Calculated properties

Crystal; Symmetry; Method; Result
SmOs2B2; No. 70; r2SCAN; "electron occupation of the 5d subshell per samarium atom 2.0; occupied Sm 5d band centre relative to EF -2.78 eV; electron occupation of the 5d subshell per osmium atom 6.9; occupied Os 5d band centre relative to EF -2.94 eV; electron occupation of the 2p subshell per boron atom 2.5; occupied B 2p band centre relative to EF -3.69 eV"
TlCeBr4; No. 15; r2SCAN+U shifted to the HSE06 gap; "static refractive index n(0) 1.80; electronic dielectric constant 3.23; n(589 nm) 1.83; long-wavelength birefringence 0.037; birefringence at 589 nm 0.040; Abbe number (νd) 36"
Mn3PtN antiperovskite; -; r2SCAN; density of states at the Fermi energy 0.35 per eV per atom
CaV3Sb4; Fmmm; r2SCAN; "electric field gradient (EFG) Vzz at calcium nuclei -0.62 ×10²¹ V/m²; calcium electric field gradient (EFG) asymmetry parameter 0.31; absolute value of the nuclear quadrupole coupling constant of calcium 0.612 MHz; highest ν_NQR(Ca) 0.130 MHz"
Dy5Ni2Sb; No. 140; r2SCAN; "R(450 nm) 44 %; R(550 nm) 51 %; R(633 nm) 54 %; R(650 nm) 54 %"
ZnScVO4; No. 12; HSE06; computed E_gap 2.61 eV
Y6Si2Se3S; No. 12; r2SCAN; "mean Bader charge on yttrium atoms 1.75 e; mean Bader charge on silicon atoms -2.16 e; mean Bader charge on selenium atoms -1.52 e; mean Bader charge on sulfur atoms -1.62 e"
Rb4Hf5O12; No. 164; r2SCAN; "formation energy relative to the convex hull 0.0 meV/atom; energy of cohesion 6.47 eV per atom; mass density 7.69 g/cm^3; SOC-corrected formation energy -3.189 eV per atom"